Computed values

r2SCAN+U gives NiAlCrO4 (P4122) (at 600 K) a lattice thermal conductivity κ_L in the a direction of 18 W m⁻¹ K⁻¹, a lattice thermal conductivity along the b axis of 18 W m⁻¹ K⁻¹ and a κ_lat (c axis) of 18 W m⁻¹ K⁻¹.
r2SCAN+rVV10 predicts that Ba5In4Te4S7 (Imm2, #44) has a Ba phonon band center of 82 cm-1, an In phonon band center of 124 cm-1, a Te phonon band center of 94 cm-1 and a S phonon band center of 211 cm-1.
r2SCAN + spin-orbit coupling predicts that conduction electrons in Mg2CdZn2Te5 (I-4m2, #119) has a 600 K Seebeck coefficient when doped to 1e+18 carriers per cubic centimeter of -348 uV/K, a 600 K Seebeck coefficient when doped to 1e+19 carriers per cubic centimeter of -166 uV/K and a 600 K Seebeck coefficient when doped to 1e+20 carriers per cubic centimeter of -65 uV/K.
r2SCAN+rVV10 and r2SCAN predicts that SrAs (P-6m2) (remark: signs depend on the cell's orientation) has a d22 of -3.8 pC/N.